Calculated properties

We ran PBE+D3(BJ) on a sheet of WTe2 in Pmn21 (2 layers) (remark: doubtful: the average over energy may be far from the value at the Fermi level itself, and can even change the other way) and found that its DOS within ~0.2 eV of EF is 0.190 states/eV per atom.
We ran r2SCAN on the (11-20) surface of Ba2N in R-3m (3.9 Å film) (remark: doubtful) and found that its DOS within ~0.2 eV of EF is 0.470 states/eV per atom.
We ran PBEsol on monoclinic TaWGe₂Si₂ in C2/m and found that its DOS within ~0.2 eV of EF is 0.267 states/eV per atom.
When tetragonal HfPtBi (110) in I4mm (4.8 Å film) is calculated with r2SCAN (remark: doubtful), the DOS within ~0.2 eV of EF is 0.567 states/eV per atom.
We ran r2SCAN on a sheet of Y2C2IBr in Cm (1 layer) and found that its DOS within ~0.2 eV of EF is 0.287 states/eV per atom.
When a (110) thin film of ruthenium aluminide (about 11 Å thick, with Ti for the outermost Al) is calculated with PBE, the DOS within ~0.2 eV of EF is 0.710 states/eV per atom.
We ran r2SCAN on monoclinic Ni₃Sn₄ (110) in C2/m (11.4 Å film) and found that its DOS within ~0.2 eV of EF is 0.581 states/eV per atom.
We ran r2SCAN on orthorhombic ScVSi₄ (110) in F222 (6.2 Å film) and found that its DOS within ~0.2 eV of EF is 0.636 states/eV per atom.
We ran LDA on an isolated sheet of CdI2-type iron(II) iodide (2 layers) (remark: not the ground state) and found that its DOS within ~0.2 eV of EF is 1.296 states/eV per atom, its electron spin polarization in an energy window around EF is -99.26 % and its largest atomic spin magnetic moment is 3.450 Bohr magnetons.
We ran r2SCAN on orthorhombic TaWSi₄ (010) in Cmmm (8.0 Å film) and found that its DOS within ~0.2 eV of EF is 0.322 states/eV per atom.
When hexagonal Pd₆Ge₂Si (101̄0) in P6̄2m (5.8 Å film) is calculated with LDA, the DOS within ~0.2 eV of EF is 0.369 states/eV per atom.
When a (0001) film of Fe3Sn (about 8 Å thick, with Ge for the outermost Sn) is calculated with r2SCAN, the DOS within ~0.2 eV of EF is 0.858 states/eV per atom, the electron spin polarization in an energy window around EF is -55.99 % and the largest atomic spin magnetic moment is 2.874 Bohr magnetons.
We ran PBE on tetragonal RhCuAl₄ (100) in I422 (12.1 Å film) and found that its DOS within ~0.2 eV of EF is 0.442 states/eV per atom.
When orthorhombic TiMoSi₂ (100) in Pmn2₁ (7.9 Å film) is calculated with r²SCAN+rVV10, the DOS within ~0.2 eV of EF is 0.658 states/eV per atom.
When the (010) surface of AlCu in P21/m (6.8 Å film) is calculated with PBEsol (remark: doubtful), the DOS within ~0.2 eV of EF is 0.373 states/eV per atom.
We ran r2SCAN on the (100) surface of YIr2Si2 in I4/mmm (8.0 Å film) (remark: doubtful) and found that its DOS within ~0.2 eV of EF is 0.580 states/eV per atom.
We ran LDA on the (110) surface of Cu in Fm-3m (8.8 Å film) (remark: doubtful) and found that its DOS within ~0.2 eV of EF is 0.267 states/eV per atom.
When rhombohedral BaCu₂Ga (112̄0) in R3̄m (4.3 Å film) is calculated with r²SCAN+D3(BJ), the DOS within ~0.2 eV of EF is 0.890 states/eV per atom.
When a (100) thin film of NbSiAs (about 10 Å thick) is calculated with r2SCAN, the DOS within ~0.2 eV of EF is 0.402 states/eV per atom.
When tetragonal yttrium nickel borocarbide (100) in I4/mmm (5.3 Å film) is calculated with r2SCAN, the DOS within ~0.2 eV of EF is 0.509 states/eV per atom.
When a (101̄0) thin film of diniobium carbide (about 8 Å thick) is calculated with rSCAN, the DOS within ~0.2 eV of EF is 0.765 states/eV per atom.
When C40 TaSi2 in P6422 is calculated with PBEsol, the DOS within ~0.2 eV of EF is 0.340 states/eV per atom.
When monoclinic Ni₃Sn₂Bi₂ (001) in C2/m (10.4 Å film) is calculated with PBEsol, the DOS within ~0.2 eV of EF is 0.571 states/eV per atom.
We ran vdW-DF-cx on the (001) surface of ZrTa2C3 in Immm (9.6 Å film) and found that its DOS within ~0.2 eV of EF is 0.373 states/eV per atom.